Computed values

The band of the rock of CH3 bonded to Si (the 3rd highest in wavenumber of 3 such; one mode per cell) at the reacting site after the step SiMe3Cl → SiMe3* + Cl* on pristine TiN(100) (simulation cell of 1.2 nm²) was studied in rev-vdW-DF2 (remark: such values missed their lab check in r2SCAN+rVV10; the product may have lower forms), where its wave number (harmonic) equals 672 1/cm.
The ligand transfer F* + GaCl3 → Cl* + GaFCl2, which hands Cl to a top Hf atom (originally bonded to 6 F) on HfF4 (100) surface (cell area 1.52 nm²) was studied in HSE06-D3(BJ)//r2SCAN+rVV10 (remark: r2SCAN+rVV10 missed its lab check on barriers; a higher saddle may lie on the way), where its activation energy Ea, referenced to the adsorbed state equals 0.49 eV, its energy of the TS referenced to the separated reactants equals -0.77 eV, its backward barrier from the adsorbed product state equals 0.12 eV and its overall barrier height with desorption, max(Ej − Ei) for state j after state i equals 1.83 eV.
Tungsten hopping between interstitial positions in V2AlC (P63/mmc) was studied in RPBE on r2SCAN geometries (remark: not checked against measurements; a structure wasn't relaxed in its final electronic state), where its Em in the (001) plane equals 1.03 eV, its upper limit on the migration energy for diffusion in all three dimensions equals 4.38 eV, its dissolution energy of W at the rate-limiting saddle point (reference: bulk tungsten) equals 5.54 eV, its energy of the true interstitial relative to the lowest-energy configuration, in which it occupies a host site equals 0.32 eV and its activation energy for migration as a true interstitial, with no stop on a host atom's site equals 0.89 eV.
Hafnium substituting for aluminum adjacent to germanium substituting for aluminum in α-Al2O3 (R-3c) (charge state -1, total spin 1/2, approximate point group C3) was studied in hybrid DFT (HSE06), where its total spin-up minus spin-down population of the Al atoms equals 0.02 electrons, its total spin-up minus spin-down population of the Ge atoms equals 0.45 electrons, its total spin-up minus spin-down population of the Hf atoms equals 0.14 electrons and its total spin-up minus spin-down population of the O atoms equals 0.39 electrons.